Calculated properties

Crystal & Symmetry & Case & Functional & Remark & Result \\
\hline
PtCoNiCu3 & No. 8 & - & MACE-MPA-0 (machine-learned potential) & - & transverse speed of sound in a polycrystal 2.325 km/s; elastic Debye temperature 335.5 K \\
Sc4Sb2AsTe & P2/m & Bi substituting for As, 1 in 4 & rev-vdW-DF2 & - & density of states within about 0.4 eV of the Fermi level 0.370 states/eV per atom \\
PtNi5 & No. 164 & (10-10) slab, 6.6 Å film & hybrid DFT (HSE06) & - & density of states within about 0.2 eV of the Fermi level 0.338 states/eV per atom; spin polarisation near the Fermi level -24.66 %; largest spin moment on one atom 1.243 μB \\
HfZr3P4 & No. 156 & neutral V_{P} (site 3 of 4), 32-atom cell & hybrid DFT (HSE06) & - & density of states within about 0.4 eV of the Fermi level 0.326 states/eV per atom \\
Cs3AgAuI & C2/c & - & DFT (r2SCAN) & - & formation energy -0.67 eV/atom \\
CsICl6 & No. 166 & neutral Li_{i}, 32-atom cell, from the pure elements & PET-OMat-S (machine-learned potential) & doubtful: the cell's symmetry or starting geometry may have kept it from a lower structure & formation energy -2.77 eV \\
Ta4TiC5 & No. 166 & P_{C} (site 2 of 3), 1 in 20 & DFT-PBEsol & - & substitution energy 1.91 eV \\
Sc4Te4Se & C2/m & (110) surface, 15.1 Å film & SG4 & - & computed band gap 0.00 eV \\
MgZn3S4 & Cm & (010) surface, 5.8 Å film & HISS & - & electron affinity 2.80 eV \\
Co3Pd & I4/mmm & (100) surface, 7.2 Å film & DFT (r2SCAN) & - & magnetic moment 1.53 μB/atom \\
GdPt2Ge2 & No. 129 & (100) slab, 8.5 Å film & DFT (r2SCAN) & - & magnetic moment 1.41 μB/atom \\
Ni2AuSn & I4/mmm & (101) surface, 13.2 Å film & DFT (r2SCAN) & - & computed band gap 0.00 eV \\
Pb3Sn3SSe5 & No. 156 & In_{Sn} (site 2 of 3), 1 in 12 & r2SCAN+rVV10+SOC & doubtful & substitution energy 0.05 eV \\
HfPtGe & P-62m & (10-10) surface, 11.6 Å film & DFT (r2SCAN) & - & work function 3.85 eV \\
Co4PtNi4 & No. 139 & (110) slab, 15.9 Å film & DFT-PBEsol & - & magnetic moment 1.10 μB/atom \\
La3AuGa2 & No. 123 & - & PET-MAD-S 1.6 (machine-learned potential) & - & lowest optical phonon at the zone centre (negative if imaginary) 43.66 cm⁻¹ \\
Nb4B2SnS & P-6m2 & neutral S vacancy, 32-atom cell & BEEF-vdW & - & density of states within about 0.4 eV of the Fermi level 0.470 states/eV per atom \\
La2W2O9 & No. 2 & Hf_{W} (5-fold site), 1 in 4 & hybrid DFT (HSE06) & - & lattice constant a 7.085 Å; lattice constant b 7.492 Å; lattice constant c 7.342 Å; mean distance from the doped site to its 5 nearest neighbours 2.019 Å; change in volume per atom 2.039 % \\
Zn2SeTe & No. 122 & - & PET-MAD-S 1.6+D3(BJ) (machine-learned potential) & - & volume 25.0 Å³/atom \\
TaNi2P2 & No. 164 & (10-11) slab, 13.8 Å film & optB86b-vdW & - & density of states within about 0.2 eV of the Fermi level 0.589 states/eV per atom \\
Zr2PdSi2 & Immm & (100) surface, 5.7 Å film & SG4 & doubtful: it includes the strain energy of another functional's geometry & surface energy 2.38 J/m2 \\
WRuNi2 & No. 139 & - & DFT-PBEsol & - & formation energy -0.03 eV/atom \\
V5Al3 & No. 119 & - & hybrid DFT (HSE06) & - & density of states within about 0.2 eV of the Fermi level 0.413 states/eV per atom \\
BiIn2GaS6 & No. 11 & - & DFT-PBEsol & - & volume 23.1 Å³/atom \\